Simulation summary

Task: estimate the r²SCAN, corrected for spin-orbit coupling result for hexagonal tantalum diboride.
Answer: E_form -0.7 eV/atom
Measurements on it find a formation enthalpy of -0.72274 eV/atom (298 K).

Q: What does revPBE give for monoclinic Li2In2SiSe6 (Cc)?
A: The E_form is -0.7 eV/atom.

Q: What does r²SCAN0 give for orthorhombic calcium tin oxide (CaSnO3) (Pnma)?
A: The E_form is -2.5 eV/atom.

Q: What does MS2 give for orthorhombic strontium hafnate (SrHfO3) (Pnma)?
A: The E_form is -3.4 eV/atom.
Measurements on it find a formation enthalpy of -426.26 kcal/mol, or -3.6969 eV/atom (298 K).

Q: What does optB86b-vdW give for half-Heusler titanium cobalt antimonide?
A: The E_form is -0.7 eV/atom.

Task: estimate the vdW-DF3-opt2 result for 1T-titanium diselenide.
Answer: E_form -1.1 eV/atom

Task: estimate the rVV10 result for Ca3Ga3TaSi2O14 (P321).
Answer: E_form -2.8 eV/atom

Q: What does PBE+D3 give for monoclinic bismuth manganite (BiMnO3) (C2/c)?
A: The E_form is -1.5 eV/atom.